Formula & Space group & System & Method & Remark & Residual resistivity ρ0 [μΩ cm] & Residual resistivity per unit defect concentration [μΩ cm per % of sites] \\
\hline
nickel silicide (NiSi) & Pnma, orthorhombic & random distribution of Mg on the Si sublattice, mean over directions with stationary atoms, defect-to-lattice-site ratio 12.0:100, or 24% of the silicon positions & LDA + Kubo-Greenwood on PBEsol geometries & a cell changed shape, which a film might not allow & 101 & 8.4 \\